Computed values

ωB97X-D3(BJ) gives the transition state of the gas-phase oxidative addition Mo(CH2CHCH2)Cp(CO) + Si2H6 → Mo(CH2CHCH2)(SiH3)2Cp(CO) (step 1 of the 2-step singlet mechanism) a modulus of the imaginary frequency ω‡ of 295 1/cm and a Hirshfeld charge of the first reactant fragment of 0.03 e.
ωB97X-D3(BJ) predicts that the TS of the addition reaction WOF4(g) + BH3(g) → WH(BH2O)F4(g) (step 1 of the 2-step singlet mechanism) has a modulus of the imaginary frequency ω‡ of 159 1/cm and a Hirshfeld charge of the first reactant fragment of 0.16 e.
ωB97X-D3(BJ) gives the transition state of the gas-phase protolysis Ir(MeCp)(chd) + HCOOH → Ir(HCOO)(chd) + MeCpH (singlet path; MeCpH: 1-methylcyclopentadiene, chd: 1,3-cyclohexadiene) a modulus of the imaginary frequency ω‡ of 1592 1/cm and a Hirshfeld charge of the first reactant fragment of 0.08 e.
ωB97X-D3(BJ) gives the transition structure for gas-phase silyl-group transfer between MoOCl3 and SiHCl3 to form MoO(SiCl3)Cl2 and HCl (via the spin-doublet route) a modulus of the imaginary frequency ω‡ of 723 1/cm, a bond length d_Mo–H of the additional bond between the two reacting species of 1.94 Å, a MBO of the extra Mo–H bond between the two reactants of 0.21, a Hirshfeld charge of the first reactant fragment of -0.01 e and a fragment spin population of reactant 1 of 0.98.
ωB97X-D3(BJ) predicts that the transition-state structure for vapor-phase formation of MoO(CH3O)Cl3 and SiCl(OSiH3)3 from MoOCl4 and Si(OCH3)(OSiH3)3 (singlet path; second reactant: a molecular model of a methoxy group; surface modeled: silica) has a modulus of the imaginary frequency ω‡ of 69 1/cm and a Hirshfeld charge of the first reactant fragment of 0.10 e.
ωB97X-D3(BJ) gives the transition state for the gas-phase ligand-exchange reaction SiHCl3 + SiH(CH3)3 → SiH2Cl2 + SiCl(CH3)3 (singlet PES) a modulus of the imaginary frequency ω‡ of 218 1/cm, a r(Si–Si) for the extra bond between the two reactant fragments of 2.94 Å, a Si–Si Mayer bond order (additional bond between the reactants) of 0.17 and a Hirshfeld charge of the first reactant fragment of -0.21 e.
ωB97X-D3(BJ) gives the transition state of the gas-phase reaction Ru(chd)(CO)2 + cyclo[NHSiH2NHSiH2] → RuH(cyclo[NSiH2NHSiH2])(chd)(CO)2 (singlet path; second reactant: a molecular model of a silazane ring of two Si; surface modeled: silicon nitride; chd: 1,3-cyclohexadiene) a modulus of the imaginary frequency ω‡ of 1076 1/cm and a Hirshfeld charge of the first reactant fragment of 0.28 e.
ωB97X-D3(BJ) predicts that the first-order saddle point on the gas-phase protolysis pathway from SiH2Cl2 + HI to SiHCl2I + H2 (singlet PES) has a modulus of the imaginary frequency ω‡ of 792 1/cm, a bond length d_Si–H of the additional bond between the two reacting species of 1.78 Å, a MBO of the extra Si–H bond between the two reactants of 0.24 and a Hirshfeld charge of the first reactant fragment of 0.16 e.
ωB97X-D3(BJ) gives the transition state of the gas-phase protolysis TaCl5 + (CH3)2NNH2 → Ta(CH3N(CH3)NH)Cl4 + HCl (singlet path) a modulus of the imaginary frequency ω‡ of 803 1/cm and a Hirshfeld charge of the first reactant fragment of -0.28 e.
ωB97X-D3(BJ) gives the transition state of the gas-phase reaction MoO2Cl2 + C6H5OH → MoO2(OC6H5)Cl + HCl (singlet path; second reactant: a molecular model of a phenolic hydroxyl; surface modeled: an oxidised carbon mask, or a resist) a modulus of the imaginary frequency ω‡ of 732 1/cm and a Hirshfeld charge of the first reactant fragment of -0.05 e.
ωB97X-D3(BJ) gives the transition state for the gas-phase ligand-exchange reaction TiCl4 + SiH(CH3)3 → TiHCl3 + SiCl(CH3)3 (singlet PES) a modulus of the imaginary frequency ω‡ of 173 1/cm, a bond length d_Ti–Si of the additional bond between the two reacting species of 3.18 Å, a MBO of the extra Ti–Si bond between the two reactants of 0.18 and a Hirshfeld charge of the first reactant fragment of -0.09 e.
ωB97X-D3(BJ) predicts that the transition state for the gas-phase ligand-exchange reaction TiCl4 + Si2H6 → TiHCl3 + SiH3SiH2Cl (singlet PES) has a modulus of the imaginary frequency ω‡ of 248 1/cm, a bond length d_Ti–Si of the additional bond between the two reacting species of 3.13 Å, a MBO of the extra Ti–Si bond between the two reactants of 0.21 and a Hirshfeld charge of the first reactant fragment of 0.01 e.
ωB97X-D3(BJ) predicts that the transition state of the gas-phase abstraction TaBr5 + H → TaBr4 + HBr (doublet path) has a modulus of the imaginary frequency ω‡ of 829 1/cm, a Hirshfeld charge of the first reactant fragment of 0.00 e and a fragment spin population of reactant 1 of 0.35.
ωB97X-D3(BJ) gives the transition state of the gas-phase oxidative addition RhCp + CH3OH → RhH(CH3O)Cp (singlet path) a modulus of the imaginary frequency ω‡ of 1294 1/cm, a bond length d_Rh–C of the additional bond between the two reacting species of 2.31 Å, a MBO of the extra Rh–C bond between the two reactants of 0.24, a bond length d_Rh–H of the additional bond between the two reacting species of 1.86 Å, a MBO of the extra Rh–H bond between the two reactants of 0.23 and a Hirshfeld charge of the first reactant fragment of 0.09 e.
ωB97X-D3(BJ) gives the transition structure for gas-phase silyl-group transfer between TiBr4 and Si2Cl6 to form Ti(SiCl3)Br3 and SiBrCl3 (singlet PES) a modulus of the imaginary frequency ω‡ of 109 1/cm, a bond length d_Ti–Si of the additional bond between the two reacting species of 3.08 Å, a MBO of the extra Ti–Si bond between the two reactants of 0.18, a bond length d_Ti–Cl of the additional bond between the two reacting species of 2.57 Å, a MBO of the extra Ti–Cl bond between the two reactants of 0.45 and a Hirshfeld charge of the first reactant fragment of 0.00 e.
ωB97X-D3(BJ) predicts that the saddle point for the gas-phase MoF6 + H → MoF5 + HF abstraction reaction (via the spin-doublet route) has a modulus of the imaginary frequency ω‡ of 1545 1/cm, a bond length d_Mo–H of the additional bond between the two reacting species of 2.84 Å, a MBO of the extra Mo–H bond between the two reactants of 0.20, a Hirshfeld charge of the first reactant fragment of -0.11 e and a fragment spin population of reactant 1 of 0.35.